Calculated properties

Task: estimate the DFT (r2SCAN) result for a Ga dangling bond (backed by three N) near the interface of SiO2 on GaN(1-100) (0.7 Å into the GaN from interface 1, total charge +1, reaction: Ga-H + H on an anion → bare Ga + H2) (remark: one path at one site in one model; the H2 is bound to the site; not checked against measurements).
Answer: energy of the initial state relative to the neutral dangling bond alone, H2 in the gas and a hole at the valence edge of GaN -2.41 eV and energy of the transition state relative to the neutral dangling bond alone, H2 in the gas and a hole at the valence edge of GaN -2.20 eV